First-principles data

compound	case	functional	remark	C_Q (e²qQ/h) of ⁶⁷Zn [MHz]	asymmetry parameter of the nuclear quadrupole interaction
amorphous InGaZnO4 (cooled at 3 K/ps)	Zn atom (bonded to 5 O at 2.00 to 2.27 Å), defect-free, quenched sample 4	DFT-r2SCAN	such values missed their lab check; a learned potential made the glass	-20.0	0.64